Calculated properties

intermetallic TcFeAl2 in Fm-3m, cubic, (1 1 1) face by DFT (r2SCAN) → surface energy σ 2.02 J/m^2
Ra2P2S6 in P21/c, monoclinic, (1 1 0) face by DFT (r2SCAN) → surface energy σ 0.21 J/m^2
intermetallic PdAg3 in I4/mmm, tetragonal, (1 1 2) face by DFT (r2SCAN) → surface energy σ 1.04 J/m^2
MnTaN2 in Cmcm, (021) surface by r²SCAN+rVV10 → surface energy σ 2.12 J/m^2
Ca2Ta4C5 in P-3m1, (0001) surface by DFT (r2SCAN) → surface energy σ 0.68 J/m^2
LiVO2 in P63/mmc, (10-10) surface by DFT (r2SCAN) → surface energy σ 1.96 J/m^2
magnesium rhenium nitride MgReN2 in P63/mmc, hexagonal, (10-10) face by DFT (r2SCAN) → surface energy σ 0.59 J/m^2
scandium hafnium tantalum nitride Sc5HfTaN8 in Immm, orthorhombic, (1 1 0) face by DFT (r2SCAN) (remark: may be polar) → surface energy σ 1.32 J/m^2
barium mercury hafnium oxide Ba24HgHf5O36 in P-3, trigonal, (11-20) face by DFT (r2SCAN) → surface energy σ 0.68 J/m^2
CsIr2B2 in I4/mmm, (001) surface by DFT (r2SCAN) → surface energy σ 0.30 J/m^2
beryllium palladium iodide BePdI4 in Ibam, orthorhombic, (0 1 0) face by DFT (r2SCAN) → surface energy σ 0.03 J/m^2
zinc gallium aluminum selenide Zn4GaAl5Se12 in P1, triclinic, (2 -2 1) face by r²SCAN+rVV10 → surface energy σ 0.59 J/m^2
GeAs in C2/c, monoclinic, (0 0 1) face by DFT (r2SCAN) → surface energy σ 0.04 J/m^2
intermetallic Er3PdCu in R3, rhombohedral, (21-34) face by DFT (r2SCAN) → surface energy σ 1.18 J/m^2
Ti4V2Ga2Ge4C3 in C2/c, monoclinic, (0 0 1) face by DFT (r2SCAN) → surface energy σ 1.45 J/m^2
intermetallic Li2Ir2Zn3Ga in Pn-3m, cubic, (2 2 1) face by DFT (r2SCAN) → surface energy σ 1.31 J/m^2
CuAl3PN5 in P-421m, tetragonal, (1 0 3) face by DFT (r2SCAN) → surface energy σ 2.39 J/m^2
niobium iron cobalt silicide Nb2Fe2CoSi in Cmcm, orthorhombic, (1 3 0) face by DFT (r2SCAN) → surface energy σ 2.54 J/m^2
Fe4AlSi3 in R3, (0001) surface by DFT (r2SCAN) → surface energy σ 2.30 J/m^2
magnesium beryllium telluride MgBeTe2 in I-42d, tetragonal, (1 0 2) face by DFT (r2SCAN) → surface energy σ 0.37 J/m^2
intermetallic LaPtCd2 in Cmcm, orthorhombic, (0 1 0) face by r²SCAN+rVV10 → surface energy σ 1.24 J/m^2
Ta2FeIrGeSb in Pmn21, orthorhombic, (0 2 1) face, no spin by r²SCAN+rVV10 (remark: may be polar) → surface energy σ 2.44 J/m^2
intermetallic MgCu3 in R-3m, rhombohedral, (0001) face by DFT (r2SCAN) → surface energy σ 1.39 J/m^2
Ga3Al4SbAs6 in R3, rhombohedral, (21-34) face by DFT (r2SCAN) → surface energy σ 0.76 J/m^2